Calculated properties

With r2SCAN ΔSCF, we obtain for an oxygen divacancy in zircon-type hafnium(IV) silicate (charge -2, atom: Hf with 5 O at 2.12 to 2.51 Å and 2 Si at 2.65 to 2.75 Å, 1.6 Å from the defect) (remark: such values missed their lab check, which had only other elements; the frozen core may make Hf's shifts 10 to 20% too large) a Hf 4f core-level shift relative to the perfect crystal of -2.86 eV, a Hf 4f initial-state CLS vs. defect-free bulk of -1.94 eV and a ΔE_B(Hf 4f) due to final-state effects (vs. the pristine host) of -0.92 eV.